Formula & Symmetry & Case & Functional & Remark & Highest Γ-point phonon frequency [cm-1] \\
\hline
RuSi2 & Fm-3m & at the lattice parameters of CoSi2 & LDA & without LO-TO splitting & 408 \\